Simulation summary

InHS (space group P-1), neutral missing hydrogen atom (v(H)), 24-atom cell
functional: vdW-DF-cx
M_tot per cell: 0.997 Bohr magnetons